HSE12 predicts that BaMn2Bi2 (I4/mmm) (remark: not the ground state) has a net magnetic moment μ of 1.93 Bohr magnetons per atom.

DFT (r2SCAN) predicts that a neutral La-on-Na antisite (site 2 of 2) in KNa$_2$LaCl$_6$ (R3, #146) (30-atom host supercell) (remark: doubtful) has a cell spin magnetic moment of 0.000 μ_B and a largest atomic spin magnetic moment of 0.257 μ_B.